compound	case	theory	remark	reaction energy for dissociation at 0 K [eV]
the gas-phase dissociation GaCl2(SMe)⁺ → GaCl2 + SMe⁺ (rearranged)	-	ωB97M-V//ωB97X-D3(BJ)	not checked against measurements	1.71
gas-phase dissociation VHEt3⁻ → VHEt2 + C2H5⁻	-	ωB97M-V//ωB97X-D3(BJ)	not checked against measurements	3.71
gas-phase dissociation YPhCl2⁻ (rearranged) → YCl2⁻ + Ph	-	ωB97M-V//ωB97X-D3(BJ)	not checked against measurements	3.09
gas-phase dissociation ScCl2(OSiMe3)⁺ → ScCl2 + OSiMe3⁺ (rearranged)	-	ωB97M-V//ωB97X-D3(BJ)	not checked against measurements; unsure, as CCSD(T) disagrees	2.35
gas-phase dissociation Se(NHMe)(NEtMe)⁺ → Se(NHMe) + NEtMe⁺ (rearranged)	-	ωB97M-V//ωB97X-D3(BJ)	not checked against measurements; the ion is at best metastable	-0.22
the gas-phase dissociation MnCp(C2H4)(CO)2⁺ → Mn(C2H4)(CO)2 + Cp⁺	-	ωB97M-V//ωB97X-D3(BJ)	not checked against measurements; the double hybrid and the other functionals disagree	5.29
the gas-phase dissociation BMe2Ph⁺ → BMe2 + Ph⁺	-	ωB97M-V//ωB97X-D3(BJ)	not checked against measurements	4.40
gas-phase dissociation ScCl3(PMe3)⁺ → ScCl3⁺ + PMe3	-	ωB97M-V//ωB97X-D3(BJ)	not checked against measurements	3.58
gas-phase dissociation As(OH)(OiPr)2⁺ → As(OiPr)2⁺ + OH	-	ωB97M-V//ωB97X-D3(BJ)	not checked against measurements	1.55
gas-phase dissociation YCl3(PMe3)⁺ → YCl2(PMe3)⁺ + Cl	-	ωB97M-V//ωB97X-D3(BJ)	not checked against measurements	2.34
the gas-phase dissociation Pd(NH2)(hfac)⁻ → Pd(hfac) + NH2⁻	hfac: hexafluoroacetylacetonato	ωB97M-V//ωB97X-D3(BJ)	not checked against measurements	3.77
gas-phase dissociation Re(NMe2)⁺ → Re + NMe2⁺ (rearranged)	-	ωB97M-V//ωB97X-D3(BJ)	not checked against measurements; a ground state's spin is unsure	0.98